[MACE-MPA-0 (machine-learned potential)] MgRu2 (space group Fd-3m): formation energy per atom = 0.2 eV per atom